Computed values

At the PBE level, fluorite-type CoSi2(1 1 1) surface (12.2 Å film) shows a density of electronic states g(E) within roughly 0.2 eV on either side of the Fermi level of 0.512 states/eV per atom.
According to r2SCAN, the point defect Si(C) (next to 3 Hf and 3 W) in Al2C2Hf3W [P3m1, no. 156] (25% Si) has a density of electronic states g(E) within roughly 0.4 eV on either side of the Fermi level of 0.377 states/eV per atom.
At the PBEsol level, the point defect V(Cd)^{0} in AuCd [R-3m, no. 166] (32-atom cell, Au-rich) shows a defect formation energy of 0.4 eV.
At the HSEsol level, the (110) surface of ZnSnSb2 [I-42d] (8.9 Å film) shows a calculated VBM–CBM gap of 0.5 eV. Experiment gives bulk ZnSnSb2 (chalcopyrite, I-42d) a band gap of 0.4 eV.
At the revPBE level, O7STi3Zr [Cm, no. 8] shows a hole eff. mass (directional harmonic avg.) of 2.104 mₑ.
At the PBEsol level, F6Li2Sn [P-31m, no. 162] (remark: doubtful: it includes the strain energy of another functional's geometry) shows a heat of formation of -2.8 eV atom⁻¹.
At the r2SCAN level, Bi2O3(0001) surface [R-3c, no. 167] (4.6 Å film) (remark: doubtful: it includes the strain energy of another functional's geometry) shows a surface energy of 0.6 J/m^2.
At the PET-MAD-S 1.6 (machine-learned potential) level, AlBN2 [P3m1] shows an atomic volume of 8 Å^3/atom.
At the LDA level, In3Te4 [R-3m, no. 166] shows an atomic volume of 30 Å^3/atom.
According to PW91, tetragonal HfO2(1 0 0) surface (9.0 Å film) (remark: doubtful: it includes the strain energy of another functional's geometry) has a surface energy of 1.5 J/m^2.
At the PBEsol level, GeSiTa(0001) surface [P3_212, no. 153] (13.3 Å film) shows a ⟨d_NN⟩ of 2.596 angstrom, a slab thickness between the outermost nuclei of 11.53 angstrom and a min. internuclear distance of 2.516 angstrom.
At the PBE level, the point defect Mg(Ag) (next to 3 Br and 3 Cl) in Ag3Br2Cl [P-3m1, no. 164] (1 in 12) shows a substitutional energy of -1.7 eV.